Computed values

Formula & Symmetry & Case & Functional & Remark & Result \\
\hline
Ta2NbCN2 & P3m1 & zirconium substituting for niobium, 1 of 4 replaced & DFT-PBEsol & - & DOS near EF (about ±0.4 eV) 0.435 states/eV per atom \\
SrZrPt2 & P4/mmm & - & DFT-PBEsol & - & elastic constant C13 61.46 GPa; elastic constant C33 161.7 GPa; elastic constant C44 31.28 GPa; Poisson's ratio νH in the Hill approximation 0.328; isotropic aggregate VP 3.654 km/s; polycrystalline shear wave velocity 1.849 km/s \\
CaPb2Br6 & - & neutral antisite lead on the bromine sublattice (next to 3 Pb) in a sheet, 27-atom simulation cell & DFT-HSE06 & doubtful & electron affinity χ 4.35 eV \\
Na3GaI4 & I4/mmm & neutral antisite sodium on the gallium sublattice, pure-element reservoirs, 32-atom supercell & rVV10 & doubtful: it includes the strain energy of another functional's geometry & E_form -1.75 eV \\